Computed values

formula & space group & system & method & remark & result \\
\hline
pair of bare Ru(0001) and, as its reference, amorphous SiO$_{2}$ with 4.1 OH/nm² & - & initial uptake of (1,3-cyclohexadiene)(p-cymene)ruthenium after the inhibitor aniline (100 Pa; a full layer wherever it stays), precursor at 10 Pa & transition-state theory on rev-vdW-DF2//r2SCAN+rVV10 (no better than guessing on published processes) & this method missed its lab check on sticking probabilities; first steps on ideal surfaces, not a film's selectivity; one patch of a glass that a learned potential made; the limits are for a further step that takes 1 s or no time; the slab has a lower form; this approach missed its lab check on selectivity; uptake on Ru(0001) may be too high; uptake on SiO2 may be too low & lower limit of log10 of the uptake rate on Ru(0001) over that on SiO2 (150 °C) -0.8; lower limit of log10 of the uptake rate on Ru(0001) over that on SiO2 (250 °C) -0.6; lower limit of log10 of the uptake rate on Ru(0001) over that on SiO2 (350 °C) -0.4; upper limit of log10 of the uptake rate on Ru(0001) over that on SiO2 (150 °C) 5.9; upper limit of log10 of the uptake rate on Ru(0001) over that on SiO2 (250 °C) 7.4; upper limit of log10 of the uptake rate on Ru(0001) over that on SiO2 (350 °C) 7.6 \\
MoCl5 adsorbed on amorphous SiO2 with 2.1 OSiMe3 and 2.1 OH per nm² & - & coverage 0.69 per nm², intact & r2SCAN+rVV10 & distant slab atoms move, so it may depend on the cell's size; one small patch, and a learned potential made the glass; the surface is metastable, as it has a lower form & deformation energy of the surface 0.34 eV; deformation energy of the adsorbate 0.42 eV; interaction energy of the deformed adsorbate and surface -1.64 eV; nonlocal dispersion term of the adsorption energy -0.64 eV; zero-point energy change on adsorption 0.03 eV; highest harmonic wavenumber of the adsorbate 408 cm-1 \\
amorphous phase of InGaZnO$_{4}$ (270 K/ps quench) & - & Zn atom (neighbours O at 1.90, 2.01 and 2.04 Å; H at 1.63 Å; nearest metal Zn at 2.68 Å; 1.63 Å from the defect) at an O vacancy holding one H (charge 0; as H on metal; the missing O was bonded to 1 In, 1 Ga and 2 Zn; nearest metals Zn at 1.7 Å, In at 2.1 Å, Ga at 2.3 Å, Zn at 2.4 Å and In at 3.4 Å) & r2SCAN & not checked against measurements; a learned potential made the glass; it may ionize in a larger cell; the isotropic part lacks core polarization; this form is never the stable one in HSE06 & isotropic ⁶⁷Zn hyperfine coupling 95.0 MHz; principal ⁶⁷Zn hyperfine value (smallest in size) 89.0 MHz; principal ⁶⁷Zn hyperfine value (middle in size) 91.0 MHz; principal ⁶⁷Zn hyperfine value (largest in size) 103 MHz \\
Mo(NH)(OH)Cl$_{2}$* → Mo(OH)Cl$_{2}$* + NH* on the Mo/N-terminated β-Mo$_{2}$N(001) surface & - & - & RPBE//rev-vdW-DF2 & this method puts whole depositions too far uphill; the program warned about an electronic state & reaction energy (each species adsorbed separately) 0.52 eV \\
bare Mo(110) & - & reaction Ru(tmm)(CO)3 → C7H5O3Ru* + H* (by C-H scission; Ru(tmm)(CO)3 = tricarbonyl(trimethylenemethane)ruthenium) at a full inhibitor layer of butanethiol (bound by BuSH → C4H9S* + ½ H2; 5.9 per nm²), less one molecule per cell,, 1.54 nm² cell & rev-vdW-DF2//r2SCAN+rVV10 & not checked against measurements & reaction energy (from the separated reactants to the adsorbed products) 0.05 eV \\
Mg–Sr pair (neutral atoms, isolated) & - & lowest electronic state found, classical scattering by the repulsive part of the potential, by centre-of-mass energy & scalar-relativistic r2SCAN & not checked against measurements & momentum-transfer cross section (at 100 eV) 3.80 Å²; momentum-transfer cross section (at 300 eV) 2.03 Å²; momentum-transfer cross section (at 1000 eV) 0.983 Å²; momentum-transfer cross section (at 3000 eV) 0.449 Å² \\
H$_{2}$S on unpassivated NiAl(110) & - & coverage 1.08 per nm², intact & rev-vdW-DF2 & - & shortest bond from adsorbate S to surface Ni 2.30 Å \\
ZnO & - & germanium incorporated on the zinc sublattice (Ge$_{\mathrm{Zn}}$), with the pure elements as reservoirs & r2SCAN with HSE06 band edges & not checked against measurements & formation energy with Fermi level in mid gap -1.12 eV; most stable charge with Fermi level in mid gap 2 e \\
bixbyite In$_{2}$O$_{3}$ & - & nitrogen interstitial defect (N$_{\mathrm{i}}$), charge 0, spin 1/2, about C1 symmetry, nucleus: In with 5 O at 2.11 to 2.21 Å and 1 N at 2.40 Å, 2.4 Å from the atom with the most spin & HSE06 & the isotropic part lacks core polarization & principal ¹¹⁵In hyperfine value (smallest in size) 177 MHz; principal ¹¹⁵In hyperfine value (middle in size) 178 MHz; principal ¹¹⁵In hyperfine value (largest in size) 237 MHz \\
the aqueous cleavage of the Si-N bond of Si(NH2)(OH)2-NHSiH3 (a cluster model of silicon nitride) by HF & - & 3 further explicit waters, etchant at 1 mol/L, associative path & r2SCAN-D4/SMD//B3LYP-D4 & this method missed its lab check; the change with temperature is unreliable; probably overstates the barrier, as another protonated group would leave first; ωB97M-V's Si-N barriers are far below those from measured etch rates & log10 of the Eyring rate per bond in s⁻¹ (80 °C, 1 mol/L of etchant) 5.9 \\
BPSG oxide with atomic ratios B/Si = 3/14 and P/Si = 2/14 (simulation cell Si$_{28}$B$_{6}$P$_{4}$O$_{75}$) & - & reaction B-O + H2O → B-OH + H-O of one molecule with one B-O bond, at one 1.38 Å bond picked as typical, with the attacked B bonded to 3 O, and the leaving O to 1 B and 1 P at an angle of 142° to the bond & transition-state theory on r2SCAN+rVV10 & not checked against measurements; the glass is a bond-switching model; may be several orders of magnitude too high; no tunnelling or back reaction & log10 of the rate constant in s⁻¹ (once the molecule is beside the bond, 25 °C) -9.8; log10 of the rate per bond in s⁻¹ (in equilibrium with the gas at 1 bar, 25 °C) -9.9 \\
solution-phase process HCl + [Ga(OH)$_{3}$(NH$_{2}$)]⁻ → NH$_{3}$ + [GaCl(OH)$_{3}$]⁻ (solvent: water) & - & undissociated molecules at 1 mol/L in pure water, no explicit solvent & ωB97M-V/C-PCM//B3LYP-D4 & checked against only a few measurements & Gibbs energy of reaction at 25 °C -132.0 kJ/mol \\
CaPt$_{2}$Ge$_{2}$ & P4/nmm & - & PBEsol & not checked against measurements; the lattice has imaginary phonons at 295 K in one or more functionals & product ρλ of resistivity and mean free path (constant mean free path, along a) 9.24 ×10⁻¹⁶ Ω m²; product ρλ of resistivity and mean free path (constant mean free path, along c) 75.9 ×10⁻¹⁶ Ω m²; product ρλ of resistivity and mean free path (constant mean free path, averaged over directions) 13.1 ×10⁻¹⁶ Ω m² \\
4H-SiC & - & nickel incorporated on the carbon sublattice (Ni$_{\mathrm{C}}$), 4H polytype, quasi-cubic (k) C site, neutral, averaged over directions & r2SCAN + T-matrix and Boltzmann transport & this method missed its lab check & threshold defect concentration (lowering the lattice thermal conductivity at 300 K by 10%) 9.7e+17 cm⁻³; threshold defect concentration (lowering the lattice thermal conductivity at 300 K by 50%) 2.3e+19 cm⁻³ \\
wurtzite BeO & - & vacancy–vacancy defect pair (V$_{\mathrm{Be}}$–V$_{\mathrm{O}}$), charge 0, atom: Be with 4 O at 1.56 to 1.70 Å, 2.6 Å from the defect & r2SCAN ΔSCF & such values missed their lab check, which had only other elements & core-level Be 1s binding-energy shift (relative to the perfect crystal) -0.71 eV; initial-state part of the Be 1s shift (relative to the perfect crystal) -0.71 eV; final-state (screening) part of the Be 1s shift (relative to the perfect crystal) 0.00 eV \\
AlCl$_{2}$(ads) → AlCl(ads) + Cl(ads) on the W(110) surface & - & - & harmonic transition-state theory on optB88-vdW//rev-vdW-DF2 & the same calculation in rev-vdW-DF2 missed its lab check on barriers; a pose with a barely broken bond is lower & log10 of the forward rate constant in s⁻¹ (200 °C) 13.0; log10 of the forward rate constant in s⁻¹ (300 °C) 13.0; log10 of the forward rate constant in s⁻¹ (400 °C) 13.0 \\